DFT results

Task: estimate the HSE result for Fe2IrZn (space group Cmmm) (parallel magnetic moments).
Answer: calculated band gap 0.00 eV